First-principles data

BLYP run on ordered Mg₀.₈Zn₀.₂S₀.₂Se₀.₈ (P1, No. 1), ε_[001] = -1%, uniaxial finished: calculated E_gap = 2.7 eV
RS-DDH run on Al5Sb3Se3 (Pmm2), +0.8% uniaxial strain along [010] finished: calculated minimum direct band gap = 1.485 eV
AM05 run on Pb2BO3Br (P321) (remark: without LO-TO splitting) finished: highest phonon wavenumber at q = 0 (without LO–TO splitting) = 1214 cm⁻¹
SevenNet-0+D3(BJ) (machine-learned potential) run on Be₂SrNa₂F₈ (R3̄m, No. 166) finished: mean atomic volume = 12 Å^3/atom